the yttrium zirconium phosphide YZrP2 in R-3m, rhombohedral was studied in r2SCAN, where its near-Fermi-level density of states (DOS, window half-width ≈ 0.2 eV) equals 0.373 states/eV per atom and its average electron speed at the Fermi level equals 6.512 10⁵ m/s.

Within r2SCAN, the cobalt nickel silicide CoNiSi2 in Pmn21, orthorhombic is found to have a near-Fermi-level density of states (DOS, window half-width ≈ 0.2 eV) of 0.299 states/eV per atom.

Within LDA, the molybdenum vanadium sulfide MoVS4 in P-6m2, hexagonal is found to have a near-Fermi-level density of states (DOS, window half-width ≈ 0.2 eV) of 0.540 states/eV per atom and a max. atomic spin moment m_s of 0.000 μ_B.

Nb3Mo5 in Cmmm was studied in HSE06, where its near-Fermi-level density of states (DOS, window half-width ≈ 0.2 eV) equals 0.398 states/eV per atom.

Within r2SCAN, GaSbSi in P-3m1, trigonal (using the GaGeSb cell parameters) is found to have a near-Fermi-level density of states (DOS, window half-width ≈ 0.2 eV) of 0.037 states/eV per atom.

the nickel silver antimonide Ni4AgSb in C2/m, monoclinic was studied in AM05, where its near-Fermi-level density of states (DOS, window half-width ≈ 0.2 eV) equals 0.865 states/eV per atom.

the tin silicide Sn7Si in R3m, rhombohedral (+1.5% equibiaxial strain in (11-20)) was studied in MS-PBEl, where its near-Fermi-level density of states (DOS, window half-width ≈ 0.2 eV) equals 0.068 states/eV per atom.

Within PBEsol, LaAg4In intermetallic in Cmmm, orthorhombic is found to have a near-Fermi-level density of states (DOS, window half-width ≈ 0.2 eV) of 0.493 states/eV per atom, a G_H of 34.37 GPa, an isotropic Young's modulus in the Voigt–Reuss–Hill (VRH) scheme of 91.34 GPa, an isotropically averaged Drude plasma energy of 4.630 eV, a mean ρ_0 × λ over crystal directions of 14.54 10⁻¹⁶ Ω m² and a VRH Poisson's ratio of 0.329.

Within HSE06, Ta4Mo3 in R-3m (on the lattice of V4Mo3) is found to have a near-Fermi-level density of states (DOS, window half-width ≈ 0.2 eV) of 0.412 states/eV per atom.

MgZr2Zn intermetallic in P4mm, tetragonal was studied in vdW-DF2, where its near-Fermi-level density of states (DOS, window half-width ≈ 0.2 eV) equals 0.857 states/eV per atom and its average electron speed at the Fermi level equals 3.245 10⁵ m/s.

Within r2SCAN, the copper gallium sulfide Cu3GaS4 in I-42m, tetragonal is found to have a near-Fermi-level density of states (DOS, window half-width ≈ 0.2 eV) of 0.658 states/eV per atom.

the titanium niobium tantalum carbide TiNbTaC3 in Imm2, orthorhombic was studied in HSEsol, where its near-Fermi-level density of states (DOS, window half-width ≈ 0.2 eV) equals 0.249 states/eV per atom.

Within rSCAN, the hafnium tantalum silicide Hf2TaSi6 in C222, orthorhombic is found to have a near-Fermi-level density of states (DOS, window half-width ≈ 0.2 eV) of 0.254 states/eV per atom.

Within PBEsol, VWRh6 in P4/mmm is found to have a near-Fermi-level density of states (DOS, window half-width ≈ 0.2 eV) of 0.669 states/eV per atom, a G_H of 180.6 GPa, an isotropic Young's modulus in the Voigt–Reuss–Hill (VRH) scheme of 452.0 GPa, an elastic tensor component C11 of 572.8 GPa, an elastic tensor component C12 of 128.1 GPa and an elastic tensor component C13 of 211.7 GPa.

Within PBEsol, PbGeSi4 in Cm is found to have a near-Fermi-level density of states (DOS, window half-width ≈ 0.2 eV) of 0.055 states/eV per atom, a G_H of 44.53 GPa, an isotropic Young's modulus in the Voigt–Reuss–Hill (VRH) scheme of 110.8 GPa, a VRH Poisson's ratio of 0.244, a longitudinal sound speed in the polycrystalline material of 5.285 km/s and a transverse wave speed c_T in a polycrystalline solid of 3.076 km/s.

Within SG4, MgNbPd6 in P4/mmm is found to have a near-Fermi-level density of states (DOS, window half-width ≈ 0.2 eV) of 0.451 states/eV per atom.